rock-salt HoAs (100) grown on cubic TaN (100) by r2SCAN+rVV10 → work of separation 1.36 J/m², shortest distance across 2.36 Å, contact potential 0.938 eV
bcc Ta (100) grown on hexagonal CuI (11$\bar{2}$0), lattice match 2 by r2SCAN+rVV10 (remark: this method failed a lab check: work of separation) → work of separation 1.80 J/m²